Calculated properties

When the (010) surface of Y3FeAg (P21/m) (5.7 Å film) is calculated with HSE, the density of states within about 0.2 eV of the Fermi energy is 0.668 states/eV per atom.
We ran HSE12 on the (110) monoclinic Zr2Ti2N3 surface (C2/m) (9.0 Å film) and found that its density of states within about 0.2 eV of the Fermi energy is 0.293 states/eV per atom.
We ran GGA-PBEsol on the (100) monoclinic Ca5LaN4 surface (C2/m) (22.7 Å film) and found that its density of states within about 0.2 eV of the Fermi energy is 0.309 states/eV per atom.
We ran HSE on a slab cut parallel to the (11-20) plane of Sc4Pt2CuZn (about 9 Å thick ({110} on the underlying cubic axes), with Ni for the outermost Cu) and found that its density of states within about 0.2 eV of the Fermi energy is 0.595 states/eV per atom.
We ran r²SCAN on the (110) surface of VCrRuGa (F-43m) (8.4 Å film) (remark: doubtful) and found that its density of states within about 0.2 eV of the Fermi energy is 0.572 states/eV per atom, its spin polarization near E_F is 1.09 % and its maximum spin magnetic moment on a single atom is 3.589 μB.
We ran SOGGA on the (010) monoclinic PtNiCu6 surface (C2/m) (7.3 Å film) (remark: doubtful) and found that its density of states within about 0.2 eV of the Fermi energy is 0.536 states/eV per atom.
When the (110) tetragonal RhNi4 surface (I4/m) (7.9 Å film) is calculated with r²SCAN, the density of states within about 0.2 eV of the Fermi energy is 1.112 states/eV per atom, the spin polarization near E_F is -70.91 % and the maximum spin magnetic moment on a single atom is 1.017 μB.
We ran SG4 on the (010) monoclinic NiV2Se4 surface (C2/m) (8.3 Å film) and found that its density of states within about 0.2 eV of the Fermi energy is 0.868 states/eV per atom.
When the (001) orthorhombic Sc3BiTe2 surface (Immm) (12.4 Å film) is calculated with r²SCAN+SOC, the density of states within about 0.2 eV of the Fermi energy is 0.810 states/eV per atom.
We ran r²SCAN on the (11-20) trigonal MgGeSb2 surface (P3m1) (6.6 Å film) and found that its density of states within about 0.2 eV of the Fermi energy is 0.779 states/eV per atom.
We ran r²SCAN+SOC on the (110) tetragonal La2AsSe surface (P4/mmm) (15.2 Å film) (remark: doubtful) and found that its density of states within about 0.2 eV of the Fermi energy is 0.417 states/eV per atom.
We ran GGA-PBEsol on SrPdAuSi2 (I-4m2) and found that its density of states within about 0.2 eV of the Fermi energy is 0.448 states/eV per atom, its G_Hill is 47.19 GPa, its Young's modulus (Voigt–Reuss–Hill average) is 123.0 GPa, its elastic stiffness c11 is 170.1 GPa, its elastic stiffness c12 is 52.07 GPa and its elastic stiffness c13 is 80.91 GPa.
We ran GGA-PBEsol on the (10-10) rhombohedral CaMgSc2Zn4 surface (R-3m) (4.1 Å film) and found that its density of states within about 0.2 eV of the Fermi energy is 1.060 states/eV per atom.
When a slab cut parallel to the (10-10) plane of LiYCu2P2 (about 14 Å thick, with Au for the outermost Cu) is calculated with r²SCAN, the density of states within about 0.2 eV of the Fermi energy is 0.147 states/eV per atom.
We ran r²SCAN on a slab cut parallel to the (110) plane of Cr4Al (about 9 Å thick ({310} on the underlying cubic axes), with Mn for the outermost Cr) (remark: doubtful) and found that its density of states within about 0.2 eV of the Fermi energy is 0.551 states/eV per atom, its spin polarization near E_F is 5.16 % and its maximum spin magnetic moment on a single atom is 3.676 μB.
When tetragonal Nb8Ir (I4/mmm) is calculated with r²SCAN+SOC, the density of states within about 0.2 eV of the Fermi energy is 0.813 states/eV per atom.
We ran rVV10 on a nanosheet of rhombohedral NiSe (R-3m) (1 layer) and found that its density of states within about 0.2 eV of the Fermi energy is 0.894 states/eV per atom.
When the (101) surface of V2Pt3Zn (P4/mmm) (10.6 Å film) is calculated with GGA-PBEsol, the density of states within about 0.2 eV of the Fermi energy is 0.823 states/eV per atom, the spin polarization near E_F is 6.57 % and the maximum spin magnetic moment on a single atom is 0.898 μB.
We ran HSE on the (100) tetragonal BaRhGe3 surface (I4mm) (4.5 Å film) and found that its density of states within about 0.2 eV of the Fermi energy is 0.513 states/eV per atom.
We ran r²SCAN+SOC on rhombohedral TaW2Mo2 (R-3m) and found that its density of states within about 0.2 eV of the Fermi energy is 0.397 states/eV per atom.
When the (100) surface of CaLa4N4 (I4/m) (8.2 Å film) is calculated with v2-sregTM, the density of states within about 0.2 eV of the Fermi energy is 0.425 states/eV per atom.
When the (010) orthorhombic Zr2CrN3 surface (Immm) (6.7 Å film) is calculated with r²SCAN, the density of states within about 0.2 eV of the Fermi energy is 0.214 states/eV per atom, the spin polarization near E_F is 3.79 % and the maximum spin magnetic moment on a single atom is 3.134 μB.
When the (001) orthorhombic Fe5Co6Ga surface (Immm) (11.9 Å film) is calculated with GGA-PBEsol, the density of states within about 0.2 eV of the Fermi energy is 0.672 states/eV per atom, the spin polarization near E_F is -42.72 % and the maximum spin magnetic moment on a single atom is 2.894 μB.
We ran GGA-PBEsol on the (100) tetragonal CoTi2Si2 surface (P4/mbm) (11.8 Å film) and found that its density of states within about 0.2 eV of the Fermi energy is 0.550 states/eV per atom.